DFT results

Calculations on monoclinic ordered Cd0.5Hg0.5Se (space group Cm) with MACE-MPA-0+D3(BJ) (machine-learned potential) yield a volume per atom of 29.3 Å³ per atom.

Calculations on rhombohedral ordered Hf0.5Zr0.5C (space group R-3m) with DFT (PBEsol) yield a volume per atom of 12.5 Å³ per atom.

With Stillinger-Weber (force field), we obtain for rhombohedral CdHgSSe (space group R3m) (-4.5% equibiaxial strain in (0001)) a volume per atom of 24.9 Å³ per atom.

With SCAN, we obtain for cubic ordered Ge0.5Si0.5O2 (space group F-43m) a volume per atom of 18.6 Å³ per atom.